amorphous SiO2 with 4.1 OH per 100 Å² of surface, reaction O-H* + Hf(NMe2)4 → O-Hf(NMe2)3* + HNMe2 (Hf(NMe2)4 = tetrakis(dimethylamido)hafnium) at a full inhibitor layer of octylphosphonic acid (bound by OctPO3H2 + OH* → PC8H18O3* + H2O; 4.1 per nm²), less one molecule per cell,, in-plane cell area 1.45 nm² | r²SCAN+rVV10 (remark: not checked against measurements; one patch of a glass that a learned potential made; the reference layer relaxed to a lower form; the slab has a lower form) | reaction energy to the adsorbed products, relative to the separated reactants: -0.85 eV
bare W(110), reaction MoCl5 → MoCl5* (between the inhibitors) at a full inhibitor layer of 1-octanethiol (bound by OctSH → C8H17S* + ½ H2; 6.1 per nm²), less one molecule per cell,, 1.48 nm² cell, gas at 10 Pa | transition-state theory on rev-vdW-DF2//r²SCAN+rVV10 (remark: not checked against measurements; from a constrained structure, not a true saddle; the inhibitors move aside, over an unknown barrier; the top may be a constrained point on the way into the layer; with estimated vibrations) | common logarithm of the rate coefficient for the reverse process (per second) at 400 °C: -12.5 | decadic logarithm of the reaction probability per incident molecule at 400 °C: -4.8
bare TiN(100) surface, reaction [C2H6N]* + Ru(cymene)(chd) → [C2H6N]Ru(cymene)* + chd (Ru(cymene)(chd) = (1,3-cyclohexadiene)(p-cymene)ruthenium) at a full inhibitor layer of bis(dimethylamino)dimethylsilane (bound by SiMe2(NMe2)2 → SiC4H12N* + C2H6N*; 1.1 per nm²), 1.78 nm² surface unit cell, gas-phase pressure of 10 Pa | transition-state theory on optB88-vdW//r²SCAN+rVV10 (remark: not checked against measurements; from a constrained structure, not a true saddle; with estimated vibrations) | log10 of the rate constant from the adsorbed state in s⁻¹ at 250 °C: -13.9
amorphous Si3N4 with 4.3 NH2 and 4.3 NH per nm², reaction N-H* + Ru(EtCp)(NC4H4) → N-Ru(EtCp)* + pyrrole (Ru(EtCp)(NC4H4) = (ethylcyclopentadienyl)(pyrrolyl)ruthenium), 1.16 nm² cell | HSE06-D3(BJ)//r²SCAN+rVV10 (remark: not checked against measurements; its edge-sharing tetrahedra may be unusually reactive; one patch of a glass that a learned potential made; the slab has a lower form) | reaction energy from the separated reactants to the separated products, with the surface annealed: 0.66 eV